Y2Ru3CoSi4 in P-4m2, no. 115, neutral Y self-interstitial (Y_i), 30-site supercell by DFT-PBEsol => electronic DOS in a window of about ±0.4 eV centered on the Fermi energy 0.475 states/eV per atom